CdHgSTe (R3m, rhombohedral), +3% biaxial (0001) strain at constant perpendicular cell length by PET-OMAD-S (machine-learned potential) => strain energy E_s 16.17 meV/atom, ⟨σ_∥⟩ (tension positive) 2.700 GPa
InAlGa2S6 (Cm, monoclinic), uniaxial strain ε = -0.75% along [010] by PBEsol => strain energy E_s 0.434 meV/atom, uniaxial stress (tension positive) -0.863 GPa
NiTi martensite, (010) plane strained biaxially by -4.5% by PET-MAD-S 1.6 (machine-learned potential) => strain energy E_s 29.33 meV/atom, ⟨σ_∥⟩ (tension positive) -7.933 GPa
W2Si3C5 (I-4m2), -1% biaxial strain in the (001) plane by r2SCAN => strain energy E_s 2.956 meV/atom, ⟨σ_∥⟩ (tension positive) -3.993 GPa
BaSrTi2O6 (Cm, monoclinic), +3.6% [100]/[010] shear strain by MACE-MPA-0 (machine-learned potential) => strain energy E_s 1.158 meV/atom, shear stress 0.832 GPa
MoSi4C5 (P3m1, trigonal), uniaxial strain ε = -1.5% along [0001] by MACE-MPA-0 (machine-learned potential) => strain energy E_s 2.789 meV/atom, uniaxial stress (tension positive) -5.283 GPa
MoWS4, sheet, +3% uniaxial strain in its plane, at right angles to a shortest lattice vector by PET-OMAD-S+D3(BJ) (machine-learned potential) => strain energy E_s 9.427 meV/atom, in-plane uniaxial stress (+ tensile, − compressive) 3.618 N/m
Fe2Co2Ni (R3m, rhombohedral), (0001) plane strained biaxially by -4.5% by MEAM (force field) => strain energy E_s 60.01 meV/atom, ⟨σ_∥⟩ (tension positive) -20.86 GPa
GeSi2N4 (Pm, monoclinic), uniaxial strain ε = +1% along [010] by GFN1-xTB (tight binding) => strain energy E_s 1.052 meV/atom, uniaxial stress (tension positive) 2.950 GPa
La2ScAlO6 (I4/m, tetragonal), (001) plane strained biaxially by +1.6% by PBEsol => strain energy E_s 5.507 meV/atom, ⟨σ_∥⟩ (tension positive) 4.779 GPa
NaBaHfBiO6 (F-43m), -2.25% uniaxial strain along [110], other dimensions held by CHGNet 0.3.0 (machine-learned potential) => strain energy E_s 3.413 meV/atom, uniaxial stress (tension positive) -4.601 GPa
fluorite-type CoSi2 (Fm-3m), +2% uniaxial strain along [111], other dimensions held by GFN1-xTB (tight binding) => strain energy E_s 4.048 meV/atom, uniaxial stress (tension positive) 4.434 GPa